LaY2Co4Ga2 (C2/m, No. 12), +0.75% uniaxial strain along [001] by r²SCAN → longest La bond length in the first coordination shell 2.676 Å
Sn2GeSSe5 (P3m1, No. 156) by revTPSS (remark: doubtful: the gap is so narrow that the bands may be crossed or inverted) → calculated energy gap 0.11 eV
wurtzite aluminium arsenide (P6_3mc, No. 186) by rVV10 → harmonic mean of the directional hole effective masses 0.252 m0
CsSnPBr6 (P312, No. 149) by PET-OMat-S (machine-learned potential) → mean atomic volume 42.1 Å3/atom
In2Al5Sb6As (R3m, No. 160) by PBEsol → R at 589 nm 43.36 %, index of refraction at 589 nm 4.512, 589 nm extinction coefficient 1.218, index of refraction at 193 nm 0.776, 193 nm extinction coefficient 2.151
C6H6F8O6 (C2/c) by DD-r²SCANH → calculated minimum direct band gap 9.994 eV
ordered CdS0.25Se0.5Te0.25 (P-4m2, No. 115), +0.5% uniaxial strain along [001] by r²SCAN → harmonic mean of the directional hole effective masses 0.253 m0, energy difference ΔE with respect to the unstrained lattice 0.020 meV per atom, uniaxial stress σ (positive in tension) 0.117 GPa
Mg3La3Pt2Li (P-62m) by r²SCAN → mean atomic volume 24.5 Å3/atom
MgGaInSe2STe (P1, No. 1) by HSE06 → calculated energy gap 2.27 eV
NiCu (P3m1) by rSCAN → net magnetic moment μ 0.29 Bohr magnetons per atom
ordered CdTe0.75Se0.25 (P-43m, No. 215), +0.8% biaxial strain in the (001) plane by TASK → calculated minimum direct band gap 1.751 eV
C18H10F2N2O4 (P21/c), at 2 GPa by HSE06+D3(BJ) → calculated minimum direct band gap 0.181 eV
hexagonal zinc telluride (P6_3mc, No. 186) by PBEsol → lowest Γ-point phonon frequency excluding acoustic modes (imaginary reported as negative) 44.21 1/cm
CdGaSbTe (R3m, No. 160) by PBEsol → formation enthalpy -0.22 eV per atom
Rb2PbHfSe4 (P1, No. 1) by r²SCAN → mean atomic volume 30.4 Å3/atom
Mg2HfIn (P4/mmm, No. 123) by MACE-MPA-0 (machine-learned potential) → Voigt–Reuss–Hill shear modulus 44.74 GPa, VRH-averaged elastic modulus E 110.1 GPa, second-order elastic constant C11 109.5 GPa, second-order elastic constant C12 62.64 GPa, second-order elastic constant C13 44.35 GPa, second-order elastic constant C33 96.52 GPa